## ZnBa2F6 in I4/mmm
r2SCAN meta-GGA results
valence-band separation Ev1 − Ev2: 0.19 eV

## Th2H2TeSe2 in R-3m
r²SCAN+rVV10 results
valence-band separation Ev1 − Ev2: 0.02 eV

## HfMgF6 in R-3
r2SCAN meta-GGA results
valence-band separation Ev1 − Ev2: 0.00 eV

## Al2Sr3P4 in Pnnm
r²SCAN+rVV10 results
valence-band separation Ev1 − Ev2: 0.00 eV

## Tl3YP2O8 in P-3m1
r2SCAN meta-GGA results
valence-band separation Ev1 − Ev2: 0.00 eV

## C17H10AgF5N4O2 in P-1
r²SCAN+rVV10 results
valence-band separation Ev1 − Ev2: 0.12 eV

## CdK2I2F2 in I4/mmm
r²SCAN+rVV10 results
valence-band separation Ev1 − Ev2: 0.00 eV

## Hg2AgLiBr6 in R-3
r²SCAN+rVV10 results
valence-band separation Ev1 − Ev2: 0.00 eV

## SrCaSn2O6 in Pmn21
r2SCAN meta-GGA results
valence-band separation Ev1 − Ev2: 0.00 eV

## Ga2TeS4 in I4/m
r²SCAN+rVV10 results
valence-band separation Ev1 − Ev2: 1.10 eV

## Cs2TlPaS4 in P2/m
r²SCAN+rVV10 results
valence-band separation Ev1 − Ev2: 0.76 eV

## MgLi2SiS4 in Pmn2_1
r2SCAN meta-GGA results
valence-band separation Ev1 − Ev2: 0.10 eV

## Ca5P4 in Cmce
r2SCAN meta-GGA results
valence-band separation Ev1 − Ev2: 0.30 eV

## Na3I2Cl in Immm
r²SCAN+rVV10 results
valence-band separation Ev1 − Ev2: 0.33 eV

## LaAgRbCl5 in C2/c
r²SCAN+rVV10 results
valence-band separation Ev1 − Ev2: 0.00 eV

## LiGeSe2 in P-1
r2SCAN meta-GGA results
valence-band separation Ev1 − Ev2: 0.02 eV